DFT results

amorphous oxide of In and Zn in the atomic ratio 1:1, In atom (bonded to 5 O; 3.61 Å from the defect) at interstitial H (charge -1; as H on metal; nearest metals Zn at 1.6 Å, Zn at 1.6 Å, In at 2.9 Å, In at 2.9 Å and In at 3.2 Å)
functional: LAK on r2SCAN geometries
remark: such values missed their lab check, which had only other elements; a learned potential made the glass; usually not the lowest form at this charge; includes a lasting rearrangement of the glass
¹¹⁵In NMR quadrupolar coupling parameter C_Q: 190 MHz